Computed values

formula; space group; case; method; remark; average DOS within approximately ±0.4 eV of the Fermi level [states/eV per atom]
Hf3NbSe8; Pm-3m; at 4.5 GPa; PBE; doubtful: the average over energy may be far from the value at the Fermi level itself, and can even change the other way; 0.573
HfMoSi4; Cmme; -; optB88-vdW; doubtful; 0.316